Q: What does r2SCAN give for AlZnCuMg3Y3 in P-6?
A: The interband imaginary permittivity ε″ at 0.5 eV is 71, the interband imaginary permittivity ε″ at 0.75 eV is 41, the interband imaginary permittivity ε″ at 1 eV is 34, the interband imaginary permittivity ε″ at 1.25 eV is 28, the interband imaginary permittivity ε″ at 1.5 eV is 29 and the interband imaginary permittivity ε″ at 2 eV is 19.